First-principles data

* single Al adatom at a densely packed step edge of Cu(100): transition-state theory on PBEsol with r2SCAN+rVV10's prefactor (remark: the same calculation in r2SCAN+rVV10 missed its lab check on barriers) rate per path of descending the step by a hop (25 °C) 0.78 s⁻¹, rate per path of descending the step by a hop (100 °C) 310 s⁻¹, rate per path of descending the step by a hop (250 °C) 290000 s⁻¹, rate per path of descending the step by a hop (400 °C) 1.3e+07 s⁻¹
* Ti monomer at an A step (square microfacet) on Ru(0001): transition-state theory on r2SCAN+rVV10 with PBEsol's prefactor (remark: this method missed its lab check on barriers; the slab's magnetism may be an artefact) rate per path of descending the step by a hop (25 °C) 58 s⁻¹, rate per path of descending the step by a hop (100 °C) 8200 s⁻¹, rate per path of descending the step by a hop (250 °C) 2.3e+06 s⁻¹, rate per path of descending the step by a hop (400 °C) 5.2e+07 s⁻¹
* single Rh adatom at a B-type step on Rh(111) with Sn in every other edge site: transition-state theory on RPBE with PBEsol's prefactor (remark: the same calculation in r2SCAN+rVV10 missed its lab check on barriers; the adatom is metastable, as it's lower once it enters or rearranges the surface; the saddle is unconfirmed; the added element's arrangement is assumed) rate per path of descending the step by a hop (25 °C) 61 s⁻¹, rate per path of descending the step by a hop (100 °C) 7400 s⁻¹, rate per path of descending the step by a hop (250 °C) 1.8e+06 s⁻¹, rate per path of descending the step by a hop (400 °C) 3.7e+07 s⁻¹
* single Mo adatom at a close-packed step on Mo(110) with Ge in every other edge site: transition-state theory on PBEsol with r2SCAN+rVV10's prefactor (remark: the same calculation in r2SCAN+rVV10 missed its lab check on barriers; the adatom is metastable, as it's lower once it enters or rearranges the surface; the added element's arrangement is assumed) rate per path of descending the step by a hop (25 °C) 1.2e-20 s⁻¹, rate per path of descending the step by a hop (100 °C) 4.1e-14 s⁻¹, rate per path of descending the step by a hop (250 °C) 1.1e-06 s⁻¹, rate per path of descending the step by a hop (400 °C) 0.015 s⁻¹
* single Ir adatom at a B-type step on Ir(111) with In in every other edge site: transition-state theory on RPBE with r2SCAN+rVV10's prefactor (remark: the same calculation in r2SCAN+rVV10 missed its lab check on barriers; the adatom is metastable, as it's lower once it enters or rearranges the surface; the added element's arrangement is assumed) rate per path of descending the step by a hop (25 °C) 0.0035 s⁻¹, rate per path of descending the step by a hop (100 °C) 3.1 s⁻¹, rate per path of descending the step by a hop (250 °C) 7300 s⁻¹, rate per path of descending the step by a hop (400 °C) 540000 s⁻¹
* Ru monomer at an A step (square microfacet) on Pt(111): transition-state theory on r2SCAN+rVV10 with PBEsol's prefactor (remark: this method missed its lab check on barriers; the adatom is metastable, as it's lower once it enters or rearranges the surface; the slab's magnetism may be an artefact) rate per path of descending the step by a hop (25 °C) 1900 s⁻¹, rate per path of descending the step by a hop (100 °C) 130000 s⁻¹, rate per path of descending the step by a hop (250 °C) 1.7e+07 s⁻¹, rate per path of descending the step by a hop (400 °C) 2.4e+08 s⁻¹